* MgAlH5 in P21/c: r2SCANh net spin moment 0.0 Bohr magnetons per atom
* Sr3YFeN4 in P-1: r2SCAN meta-GGA net spin moment 0.0 Bohr magnetons per atom
* Hf₂Te₅ in P-3m1, #164: r2SCAN meta-GGA density 7.13 g/cm^3, energy above the lowest-energy combination of other phases 25 meV per atom, E_coh 4.27 eV per atom, DOS at the Fermi level 0.08 per eV per atom
* LiZnMoO₄F in Pnnm, #58, spin-unpolarized: r2SCAN meta-GGA atomic volume 14 Å^3/atom
* ScRu3Ge in P21/m: r2SCAN meta-GGA atomic volume 16 Å^3/atom
* Th2TiNbSb2 in Immm: r2SCAN meta-GGA atomic volume 25 Å^3/atom
* NiCoMnMo₄B₇N₇SeS₇Br₃Cl₃ in P3, #143: r2SCAN+rVV10 (remark: the magnetic order is undecided) site magnetic moment (max.) 4.48 μ_B, magnetization 0.00 T, lowest energy among non-FM spin configurations, referenced to FM -2 meV per magnetic atom
* PtGeTe in Pca2₁, #29: r2SCAN+rVV10 density 10.61 g/cm^3, energy above the lowest-energy combination of other phases 9 meV per atom, E_coh 4.73 eV per atom
* RuCuZn2 in Fm-3m, (111) surface: r2SCAN meta-GGA E_vac − EF 4.6 eV
* B2 rubidium chloride: r2SCAN+rVV10 density 3.42 g/cm^3, energy above the lowest-energy combination of other phases -357 meV per atom, E_coh 3.35 eV per atom [measured: RbCl (Fm-3m): cohesive energy = 639 kJ/mol (heats of formation); RbCl (cubic, Fm-3m): density = 2.76 g/cm³ (298 K)]
* Pt₂ScInTe₅ in P-1, #2: r2SCAN+rVV10 density 8.19 g/cm^3, energy above the lowest-energy combination of other phases 147 meV per atom, E_coh 4.11 eV per atom, DOS at the Fermi level 0.38 per eV per atom
* MnFeO₂(OH) in Pnnm, #58: r2SCAN+U+rVV10 atomic volume 10 Å^3/atom
* Sb₂O₃F₄ in C2/c, #15: diffusion Monte Carlo on cohesion (with LDA's fixed nodes, against r2SCAN) DMC correction to the cohesive energy 0.08 eV per atom
* Ta₃BN in Cmcm, #63: r2SCAN meta-GGA atomic volume 13 Å^3/atom
* LaVAl₂ in Cmcm, #63: r2SCAN meta-GGA site magnetic moment (max.) 2.57 μ_B, magnetization 0.51 T, Fermi-level spin polarization magnitude 65 %, lowest energy among non-FM spin configurations, referenced to FM 25 meV per magnetic atom
* RuNbO₅ in P-1, #2: HSE06+D3 calculated bandgap 2.0 eV
* Mn₄NiRhAlGe in Pmm2, #25: r2SCAN meta-GGA site magnetic moment (max.) 3.68 μ_B, magnetization 0.01 T, Fermi-level spin polarization magnitude 12 %, lowest energy among non-FM spin configurations, referenced to FM -178 meV per magnetic atom
* Ni₃WO₆ in R3, #146: r2SCAN+U E(lowest collinear) − E(spin spiral) 0.0 meV per magnetic atom, spin-spiral rotation angle per unit length 0 ° per nm, deviation from collinearity of the nearest mutually rotated spins in the spin spiral 0.00 deg, fraction of the spin-twist energy cost canceled by competing exchange interactions 0.00 %
* Sn₃Ge₂ in I-4, #82: r2SCAN meta-GGA density 5.55 g/cm^3, energy above the lowest-energy combination of other phases 33 meV per atom, E_coh 3.48 eV per atom, DOS at the Fermi level 0.01 per eV per atom
* ThFe₂B₂ in Fddd, #70, double counting: fixed, bands: pbesol, kelvin: 600: PBEsol+DMFT at 600 K with a fixed double counting, paramagnetic band gap of the paramagnetic state from DMFT 0.0 eV, DMFT mass enhancement 1.23, DMFT-calculated electronic heat capacity coefficient per f.u. 6.3 mJ/(mol K²), largest persistent on-site moment along one axis in the paramagnetic DMFT solution 0.16 μ_B, largest unscreened (instantaneous) local moment along one axis within DMFT 1.70 μ_B
* LaHf4Mo2 in Cmmm: r2SCAN meta-GGA formation enthalpy 0.0 eV per atom
* LuCr4Si2 in Pnnm, double counting: fixed, bands: r2scan, kelvin: 600: r2SCAN+DMFT at 600 K with a fixed double counting minimum of the magnetic-ion character at the VBM and at the CBM (DMFT, 0 if gapless or if the gap is set by a wide band) 0.00 %
* Ba2PF in Pnma: r2SCAN meta-GGA density 4.30 g/cm^3, energy above the lowest-energy combination of other phases 60 meV per atom, E_coh 4.37 eV per atom
* YAgTe₂ in R-3m, #166, spin-unpolarized: r2SCAN+rVV10 calculated bandgap 1.1 eV
* Mg₃TiSe₅ in P2₁/m, #11: r2SCAN+rVV10 density 4.45 g/cm^3, energy above the lowest-energy combination of other phases 32 meV per atom, E_coh 4.04 eV per atom
* Ru₂IrO₅ in P4/m, #83: r2SCAN meta-GGA formation enthalpy -0.7 eV per atom
* Ba₂MnAlN₃ in C2/c, #15: r2SCAN meta-GGA site magnetic moment (max.) 3.21 μ_B, magnetization 0.00 T, lowest energy among non-FM spin configurations, referenced to FM -103 meV per magnetic atom
* ZrSnS₃ in Pnma, #62: r2SCAN meta-GGA formation enthalpy -1.3 eV per atom
* Ag₃ZnFe₃F₁₄ in R-3m, #166: r2SCAN meta-GGA density 4.70 g/cm^3, energy above the lowest-energy combination of other phases 35 meV per atom, E_coh 3.91 eV per atom
* AuCrS2 in P63/mmc: r2SCAN meta-GGA net spin moment 0.0 Bohr magnetons per atom
* Cs₅Ni₂Fe₃O₁₀ in C2, #5: r2SCAN+U formation enthalpy -1.5 eV per atom
* TiNb₃Se₆ in P6₃22, #182: r2SCAN+rVV10 net spin moment 0.0 Bohr magnetons per atom